DFT results

crystal; space group; system; functional; remark; ΔE_sub [eV]
YAlGeO5; Pbam; Si incorporated on the Ge sublattice, 1 in 4; BEEF-vdW; doubtful: it includes the strain energy of another functional's geometry; -2.92
HfNbMn2; P4/mmm; W incorporated on the Nb sublattice, 1 in 8; r²SCAN+rVV10; doubtful: it includes the strain energy of another functional's geometry; 0.12
Y5AgIn4; P4/mmm; Cd incorporated on the In sublattice (14-fold site), 1 in 16; vdW-DF3-opt2; doubtful: it includes the strain energy of another functional's geometry; 0.31
AgNCO; R-3; In substituting for Ag, 1 in 6; HSE06; -; -0.12
B2 RuAl; -; Li incorporated on the Al sublattice, 1 in 16; r²SCAN+SOC; -; 2.70
Ta2Ru; P-3m1; Hf substituting for Ta (next to 5 Ru and 3 Ta), 1 in 24; GGA-PBEsol; -; -0.21
HfNbSn2S8; P3m1; Sb incorporated on the Sn sublattice (site 2 of 2), 1 in 6; PET-OMat-S (machine-learned potential); doubtful: it includes the strain energy of another functional's geometry; 1.06
Sc4InSe6; P21/m; Zn substituting for In, 1 in 4; r²SCAN; doubtful: a label or description may not fit the structure that was computed; 0.27
α-CuInSe2; -; Cl incorporated on the Se sublattice, 1 in 16; AM05; doubtful: it includes the strain energy of another functional's geometry; 0.75
Mg5Pt6Al; Immm; Au substituting for Pt (13-fold site), 1 in 12; rev-vdW-DF2; doubtful: it includes the strain energy of another functional's geometry; 0.82
InGa2TeSe2; P1; P incorporated on the Se sublattice (site 4 of 4), 1 in 12; r²SCAN+D3(BJ)-ATM; -; 1.41
chalcopyrite CuAlSe2; I-42d; Ni substituting for Cu, 1 in 16; GGA-PBEsol; -; 0.79
ZrNbSn2S8; Pm; In substituting for Sn (site 2 of 2), 1 in 8; LDA; doubtful: it includes the strain energy of another functional's geometry; -0.06
In2PAs; R3m; S substituting for P (site 1 of 4), 1 in 12; PET-OMAD-S (machine-learned potential); -; -0.48
In4Al3P6As; R3m; Hg incorporated on the In sublattice (site 1 of 4), 1 in 12; r²SCAN; -; 1.75
HfTiNiSi2; I-4m2; Zr substituting for Hf, 1 in 5; rev-vdW-DF2; doubtful: it includes the strain energy of another functional's geometry; -0.33
TiSnTe4; I-4; Se incorporated on the Te sublattice, 1 in 32; SevenNet-0 (machine-learned potential); -; -0.60
4H-SiC; -; Ni incorporated on the Si sublattice (site 2 of 2), 1 in 16; HSE06; doubtful: it includes the strain energy of another functional's geometry; 4.41
hexagonal diamond Si; -; substitutional Cu atom, 1 in 72; GGA-PBEsol; doubtful; 1.56
TiAgCu4; F-43m; Zn incorporated on the Cu sublattice, 1 in 16; HSE06; -; -0.32
antifluorite Mg2Ge; -; Hf incorporated on the Mg sublattice, 1 in 16; AM05; doubtful; 0.75
TiIrRhIn; I-4m2; Mg incorporated on the In sublattice, 1 in 8; SCAN+rVV10; doubtful: it includes the strain energy of another functional's geometry; -0.47
TiTaWAl; F-43m; Nb substituting for Ti, 1 in 8; r²SCAN; -; 0.70
WAl5; P6322; Li substituting for W, 1 in 8; r²SCAN; doubtful; 1.72